Calculated properties

Mg3Au2Sn (P4/mmm), (001) surface, ending in half a plane of Sn over Mg; r²SCAN; E_vac − E_F 4.42 eV
Fe2B7 (Pbam), (100)-oriented surface, terminated by Fe over 3 B; r²SCAN; shift of the outer Fe atoms toward the vacuum, relative to the slab midplane -0.27 Å